We ran CCSD(T)//ωB97X-D3(BJ) on the splitting of a free AlOCl molecule into neutral AlCl and O fragments (remark: not checked against measurements) and found that its bond dissociation energy at 0 K is 4.34 eV. When the gas-phase dissociation MoEtCl → MoEt + Cl is calculated with B2GP-PLYP-D3(BJ)//ωB97X-D3(BJ) (remark: not checked against measurements), the bond dissociation energy at 0 K is 4.45 eV.